Calculated properties

Rb2NaRhI2Br4 in C2/m was studied in PBEsol (remark: doubtful: the cell and its end members may not have kept one structure), where its mixing energy relative to Rb2NaRhBr6 and Rb2NaRhI6 in the P-3m1 structure equals -0.807 meV atom⁻¹.